Computed values

We ran PET-OMAD-S+D3(BJ) (machine-learned potential) on cubic Cs₂HgS (space group Fm3̄m, no. 225) and found that its formation energy per atom is -0.82 eV atom⁻¹.
When rhombohedral TiMoN₂ (space group R3̄m, no. 166) is calculated with optB88-vdW (remark: doubtful: it includes the strain energy of another functional's geometry), the formation energy per atom is -1.36 eV atom⁻¹.
We ran PET-OMAD-S (machine-learned potential) on trigonal Hf₃Si₃N₈ (space group P31c, no. 159) and found that its formation energy per atom is -1.31 eV atom⁻¹.
When Pb2HfSnO6 (space group P4/mmm) is calculated with PBE (remark: doubtful: it includes the strain energy of another functional's geometry), the formation energy per atom is -1.91 eV atom⁻¹.
We ran LDA on hexagonal WZrSe₄ (space group P6̄m2, no. 187) (remark: doubtful: it includes the strain energy of another functional's geometry) and found that its formation energy per atom is -0.83 eV atom⁻¹.
We ran PBEsol on InGaPAs (space group R3m) and found that its formation energy per atom is -0.26 eV atom⁻¹.
When rhombohedral ordered Ga₁.₅Al₀.₅O₃ (space group R3̄, no. 148) is calculated with MACE-MPA-0 (machine-learned potential), the formation energy per atom is -2.28 eV atom⁻¹.
Experiment gives Mo2C (phase not stated) a formation enthalpy of -10.9 kcal/mol (298 K). We ran PBE on cubic Mo₂C (space group Fd3̄m, no. 227) (remark: doubtful: it includes the strain energy of another functional's geometry) and found that its formation energy per atom is -0.08 eV atom⁻¹.